Crystal	Case	Method	Result
gaseous Cu(NHMe)⁺	doublet, cation of: (methylamido)copper	ωB97X-D3(BJ)	net atomic charge of copper in the Hirshfeld scheme 0.70 e; Hirshfeld charge on the methylamido ligand 0.30 e; Hirshfeld spin population on the Cu atom 0.08; Hirshfeld spin population on the methylamido ligand 0.92
gaseous CuI	name: copper monoiodide	ωB97X-D3(BJ)	net atomic charge of copper in the Hirshfeld scheme 0.36 e; net atomic charge of iodine in the Hirshfeld scheme -0.36 e
gaseous CuCl(CO)⁺	doublet, cation of: carbonylchlorocopper	ωB97X-D3(BJ)	net atomic charge of copper in the Hirshfeld scheme 0.63 e; net atomic charge of chlorine in the Hirshfeld scheme 0.14 e; Hirshfeld charge on the CO ligand 0.23 e; Hirshfeld spin population on the Cu atom 0.27; Hirshfeld spin population on the Cl atom 0.72; Hirshfeld spin population on the carbonyl ligand 0.01
gaseous CuCp(py)⁻	doublet, anion of: (cyclopentadienyl)(pyridine)copper	ωB97X-D3(BJ)	net atomic charge of copper in the Hirshfeld scheme 0.37 e; Hirshfeld charge of the cyclopentadienyl ligand -0.69 e; Hirshfeld charge on the pyridine ligand -0.68 e; Hirshfeld spin population on the Cu atom 0.02; Hirshfeld spin population of the cyclopentadienyl (Cp) group 0.00; Hirshfeld spin population on the pyridine ligand 0.98
gaseous Cu(NH2)2	name: diamidocopper	ωB97X-D3(BJ)	net atomic charge of copper in the Hirshfeld scheme 0.47 e; q<sub>Hirshfeld</sub> per amido ligand -0.24 e; Hirshfeld spin population on the Cu atom 0.42; integrated Hirshfeld spin density on each amido ligand 0.29
gaseous CuCl	name: copper monochloride	ωB97X-D3(BJ)	net atomic charge of copper in the Hirshfeld scheme 0.42 e; net atomic charge of chlorine in the Hirshfeld scheme -0.42 e
gaseous CuCl(C2H4)⁺	doublet, cation of: chloro(ethylene)copper	ωB97X-D3(BJ)	net atomic charge of copper in the Hirshfeld scheme 0.63 e; net atomic charge of chlorine in the Hirshfeld scheme 0.07 e; total Hirshfeld charge of the C2H4 fragment 0.29 e; Hirshfeld spin population on the Cu atom 0.34; Hirshfeld spin population on the Cl atom 0.65; Hirshfeld spin population on the ethylene ligand 0.01